| compound | case | functional | remark | log10 of the rate constant of the reaction from the adsorbed state in s⁻¹ (250 °C) |
|---|---|---|---|---|
| amorphous HfO2 with 6.7 OH/nm² | reaction O-H* + HfCl4 → O-HfCl3* + HCl at a full inhibitor layer of isopropanol (bound by iPrOH + OH* → C3H7O* + H2O; 5.0 per nm²), surface cell area 1.19 nm², p = 10 Pa | transition-state theory on rev-vdW-DF2//r2SCAN+rVV10 | not checked against measurements; from a constrained structure, not a true saddle; one patch of a glass that a learned potential made; with estimated vibrations | -11.1 |
| bare Cu(100) | reaction Hf(NMe2)4 → Hf(NMe2)3* + NMe2* (Hf(NMe2)4 = tetrakis(dimethylamido)hafnium) at a full inhibitor layer of aniline (bound by aniline → C6H6N* + ½ H2; 3.9 per nm²), 1.01 nm² cell, gas at 10 Pa | transition-state theory on optB88-vdW//r2SCAN+rVV10 | not checked against measurements; a higher saddle may lie on the way; a lower path may exist; an unconfirmed saddle; the inhibitors move aside, over an unknown barrier; with estimated vibrations | -18.4 |
| Ru (0001), bare | reaction [C4H9S]* + Hf(NO3)4 → NO3* + [C4H9S]Hf(NO3)3 at a full inhibitor layer of butanethiol (bound by BuSH → C4H9S* + ½ H2; 5.7 per nm²), less one molecule per cell,, surface cell area 1.57 nm², p = 10 Pa | transition-state theory on rev-vdW-DF2//r2SCAN+rVV10 | not checked against measurements; from a constrained structure, not a true saddle; the adsorbed precursor is ionized, so this holds only at about one per cell; the top may be a constrained point on the way into the layer; with estimated vibrations | -0.2 |
| W (110), bare | reaction Hf(NMe2)4 → C8H23HfN4* + H* (by C-H scission; Hf(NMe2)4 = tetrakis(dimethylamido)hafnium) at a full inhibitor layer of octylphosphonic acid (bound by OctPO3H2 → PC8H18O3* + ½ H2; 5.4 per nm²), less one molecule per cell,, surface cell area 1.48 nm², p = 10 Pa | transition-state theory on optB88-vdW//r2SCAN+rVV10 | not checked against measurements; from a constrained structure, not a true saddle; the inhibitors move aside, over an unknown barrier; the reference layer relaxed to a lower form; with estimated vibrations | -55.2 |